DFT results

[r²SCAN] tetragonal Zn4Pt2Rh [I4/mmm], neutral V_{Rh}, 28-atom cell, from the pure elements: formation enthalpy = 1.99 eV
[r2SCAN+SOC] tetragonal CsIF [I4/mmm]: electron effective mass m* = 1.11 m0
[HSE06] tetragonal Pd2Nb3 [I4/mmm], neutral B_{i}, 25-atom cell: DOS near E_F (about ±0.4 eV) = 0.557 states/eV per atom
[HSE06] hexagonal Co3IrNb2 [P63/mmc]: calculated electronic band gap = 0.00 eV
[optPBE-vdW] hexagonal SnNiY (10-10) surface [P-62m], 18.7 Å film (remark: doubtful: it includes the strain energy of another functional's geometry): surface energy γ = 1.42 J/m2
[r²SCAN] antiperovskite ZnFe3C, neutral V_{C}, 35-atom cell: average outward movement of the atoms coordinating the defect site = -0.148 Å, maximum atomic displacement in the host lattice = 0.151 Å
[BLYP+SOC] hexagonal Ga2Ce (11-20) surface [P6/mmm], 6.3 Å film: DOS near E_F (about ±0.2 eV) = 2.753 states/eV per atom, largest single-site spin moment (m_max) = 0.850 Bohr magnetons, maximum absolute site-resolved orbital moment m_orb = 0.513 Bohr magnetons
[PBEsol] rhombohedral PbSrNa2Cl6 [R3], neutral V_{Na} (site 1 of 2), 40-atom cell (remark: doubtful: the moment doesn't fit the electron count, so bands are partly filled on this k-mesh): M_tot per cell = 0.834 Bohr magnetons, largest single-site spin moment (m_max) = 0.044 Bohr magnetons
[r2SCAN+SOC] orthorhombic Au4Sr2Ge3Sb [C222], La_{Sr}, 1 in 6 (remark: doubtful: it includes the strain energy of another functional's geometry): substitution energy = -0.59 eV
[r²SCAN] monoclinic ZrHf5N5 [C2/m]: a-axis lattice constant = 10.10 Å, lattice constant b = 4.578 Å, cell length c = 6.376 Å
[LDA] beta-PtO2 [Pnnm], neutral Pt vacancy, 24-atom cell (remark: doubtful: the moment doesn't fit the electron count, so bands are partly filled on this k-mesh): M_tot per cell = 2.401 Bohr magnetons, largest single-site spin moment (m_max) = 0.249 Bohr magnetons
[MACE-MPA-0 (machine-learned potential)] orthorhombic RuYO3 [Pnma] (remark: without LO-TO splitting): highest Γ-point phonon frequency = 512 1/cm
[r²SCAN] tetragonal IrRb4O4 [I4/m], neutral V_{O}, 36-atom cell, from the pure elements (remark: not the ground state; doubtful): formation enthalpy = 3.99 eV
[r²SCAN] hexagonal tungsten carbide [P-6m2], Fe_{W}, 1 in 18 (remark: doubtful: the average over energy may be far from the value at the Fermi level itself, and can even change the other way): DOS near E_F (about ±0.4 eV) = 0.152 states/eV per atom
[r2SCAN+rVV10] trigonal CoIr2Sc3 [P-3m1], neutral V_{Ir} (site 1 of 3), 36-atom cell: DOS near E_F (about ±0.4 eV) = 0.455 states/eV per atom, spin polarization P close to the Fermi level = -5.64 %, M_tot per cell = 1.913 Bohr magnetons, largest single-site spin moment (m_max) = 1.247 Bohr magnetons
[HSE12s] hexagonal GaSrSi (11-20) surface [P-6m2], 22.9 Å film: calculated electronic band gap = 0.00 eV
[HSE06] YPtNi [P-62m], (10-10) surface, 17.6 Å film (remark: doubtful: it includes the strain energy of another functional's geometry): surface energy γ = 1.63 J/m2
[HISS] monoclinic SnCd3K2P4 (010) surface [Cm], 4.3 Å film: calculated lowest direct band-gap energy E_dir = 1.835 eV
[PET-MAD-S 1.6 (machine-learned potential)] tetragonal Si5GeSn4 [I-4m2], neutral V_{Si} (site 1 of 3), 30-atom cell, from the pure elements: formation enthalpy = 1.61 eV
[r²SCAN] tetragonal InAuBa2O4 [P4/mmm], neutral V_{Au}, 32-atom cell: average outward movement of the atoms coordinating the defect site = 0.118 Å, maximum atomic displacement in the host lattice = 0.118 Å
[LDA] rhombohedral IrLiNa2Cl6 [R3], neutral V_{Li}, 40-atom cell, from the pure elements (remark: doubtful: it includes the strain energy of another functional's geometry): formation enthalpy = 3.61 eV
[r²SCAN] trigonal Ti5ZrC6 [P-3m1], neutral V_{Ti} (site 2 of 3), 48-atom cell (remark: doubtful: the cell's symmetry or starting geometry may have kept it from a lower structure): DOS near E_F (about ±0.4 eV) = 0.226 states/eV per atom
[r2SCAN+SOC] rhombohedral W5Ta2 (0001) surface [R-3m], 12.9 Å film: DOS near E_F (about ±0.2 eV) = 0.608 states/eV per atom
[r²SCAN] tetragonal VCs2F4 (100) surface [I4/mmm], 4.2 Å film (remark: not the ground state): surface energy γ = 0.38 J/m2
[PBEsol] tetragonal Ni9RhFe2 [P4/mmm]: a-axis lattice constant = 3.514 Å, cell length c = 10.56 Å
[HSEsol] tetragonal Pt2Ta (001) surface [I4/mmm], 16.8 Å film (remark: doubtful: it includes the strain energy of another functional's geometry): surface energy γ = 2.80 J/m2
[HSE06] tetragonal Sr4SbAsBr2 [I-4m2]: formation enthalpy = -1.70 eV/atom
[HSE06] cubic SnInCu [F-43m], Ga_{In}, 12.5% Ga (remark: doubtful): DOS near E_F (about ±0.4 eV) = 0.263 states/eV per atom
[r²SCAN] monoclinic CoAuK2O4 [Pm], Mn_{Co}, 1 in 4: M_tot per cell = 10 Bohr magnetons, largest single-site spin moment (m_max) = 3.290 Bohr magnetons
[PBEsol] Ta3NbAu2 [Fmm2]: calculated electronic band gap = 0.00 eV
[BEEF-vdW] rhombohedral Ge7Si4C3 [R3m]: DOS near E_F (about ±0.4 eV) = 0.079 states/eV per atom
[LDA] Y2S2Se [Immm]: atomic volume = 25.7 Å^3/atom